splitting of Ti(HCl)(NH₂)Cl₃* into Ti(NH₂)Cl₃* + HCl* on the mixed nitrogen/titanium-terminated TiN(100) surface by r²SCAN+rVV10//rev-vdW-DF2 (remark: the same calculation in rev-vdW-DF2 missed its lab check; freeing the products takes more than this barrier; only an estimate, as no saddle converged; a reactant or product has no intact minimum) -> barrier height from the adsorbed reactant to the transition state 0.13 eV
*CH₃CHCH → *CH₃CCH + *H on the Ni/Si-terminated NiSi(111) facet by RPBE//rev-vdW-DF2 -> barrier height from the adsorbed reactant to the transition state 1.48 eV
reaction Si₃H₈* → SiH₃SiH₂* + SiH₃* on Ru/Si-terminated CsCl-type RuSi(110) by optB88-vdW//rev-vdW-DF2 (remark: the same calculation in rev-vdW-DF2 missed its lab check; an adsorbate has partly split; the barrier may be too low, as DFT didn't follow the whole path; it probably has a faster way to split) -> barrier height from the adsorbed reactant to the transition state 1.05 eV
hydrogen transfer from adsorbed Ta(NH₂)Br₂ to the N-terminated ε-TaN(10-11) surface to form adsorbed Ta(NH)Br₂ by optB88-vdW//rev-vdW-DF2 (remark: the same calculation in rev-vdW-DF2 missed its lab check) -> barrier height from the adsorbed reactant to the transition state 0.94 eV
the reaction cyclo[CH(SiCl)CHCHCHCH]* → cyclo[CH(Si)CHCHCHCH]* + Cl* on Si-terminated PtSi(011) (axes b < a < c) by optB88-vdW//rev-vdW-DF2 (remark: the same calculation in rev-vdW-DF2 missed its lab check; only an estimate, as no saddle converged) -> barrier height from the adsorbed reactant to the transition state 0.56 eV
*CH₃CH₂CH₂CH₃ → *CH₃CH₂CH₂CH₂ + *H on the Co/Si-terminated CoSi(100) facet by optB88-vdW//rev-vdW-DF2 (remark: the same calculation in rev-vdW-DF2 missed its lab check; the barrier may be too low, as DFT didn't follow the whole path) -> barrier height from the adsorbed reactant to the transition state 0.85 eV, saddle-point energy with respect to the gaseous reactant 0.21 eV
reaction Ru(chd)(CO)* → Ru(CO)* + chd* on Ru(10-11), chd: 1,3-cyclohexadiene by optB88-vdW//rev-vdW-DF2 (remark: the same calculation in rev-vdW-DF2 missed its lab check; close to its periodic image, so may depend on the cell's size; the barrier may be too low, as DFT didn't follow the whole path; DFT didn't follow the whole path) -> barrier height from the adsorbed reactant to the transition state 1.26 eV
the reaction O2* → 2 O* on Rh(211) by r²SCAN+rVV10//rev-vdW-DF2 (remark: the same calculation in rev-vdW-DF2 missed its lab check; it probably has a faster way to split; the slab's lower magnetic state isn't used) -> barrier height from the adsorbed reactant to the transition state 0.33 eV, saddle-point energy with respect to the gaseous reactant -1.82 eV
the reaction CH3O* → HCHO* + H* on Si-terminated MnP-type RhSi(011) (axes b < a < c) by optB88-vdW//rev-vdW-DF2 (remark: the same calculation in rev-vdW-DF2 missed its lab check) -> barrier height from the adsorbed reactant to the transition state 1.35 eV
Al(C₂H₅)₃Cl* → Al(C₂H₅)₂Cl* + C₂H₅* step on the Al-terminated (110) facet of γ-TiAl by rev-vdW-DF2 (remark: this method missed its lab check; only an estimate, as no saddle converged) -> barrier height from the adsorbed reactant to the transition state 0.44 eV
the reaction CNH* → CN* + H* on Al/Ni-terminated NiAl(110) precovered with 6.4 CN per nm², 0.94 nm² cell by RPBE//rev-vdW-DF2 (remark: the layer rearranges into a higher form than its reference, and a lower one may exist) -> barrier height from the adsorbed reactant to the transition state 1.62 eV, reverse activation barrier from the separately adsorbed products 1.31 eV, transition-state destabilization relative to the clean surface, both energies referenced to the gas (positive = less stable) 1.17 eV
loss of C₂H₅* from Zn(C₂H₅)* to leave Zn* on the Co(0001) facet by r²SCAN+rVV10//rev-vdW-DF2 (remark: the same calculation in rev-vdW-DF2 missed its lab check) -> barrier height from the adsorbed reactant to the transition state 0.82 eV